Simulation summary

Compound & Symmetry & Method & Reflectivity at 450 nm [%] & Reflectivity at 550 nm [%] & Reflectivity at 633 nm [%] & Reflectivity at 650 nm [%] \\
\hline
tetragonal Hf$_2$SnSb$_3$ (hafnium tin antimonide) & P$\bar{4}$m2 & r²SCAN & 51 & 53 & 50 & 49 \\
tetragonal SrMg$_2$In$_4$ intermetallic & I4/mmm & r²SCAN & 73 & 71 & 70 & 70 \\
tetragonal CaCo$_2$Si$_2$ (calcium cobalt silicide) & I4/mmm & r²SCAN & 44 & 36 & 47 & 48 \\
monoclinic Mg$_3$AuGa intermetallic & C2/m & r²SCAN & 73 & 76 & 70 & 69 \\
tetragonal Ti$_5$MoIr$_4$ intermetallic & P4/mmm & r²SCAN & 50 & 53 & 54 & 55 \\
monoclinic Ag$_5$Zn$_2$ intermetallic & C2/c & r²SCAN & 79 & 90 & 92 & 92 \\
tetragonal NiPd$_6$Pt intermetallic & P4/mmm & r²SCAN & 66 & 71 & 75 & 76 \\
cubic Ni$_2$ZnSn intermetallic & Fm$\bar{3}$m & r²SCAN & 42 & 44 & 35 & 35 \\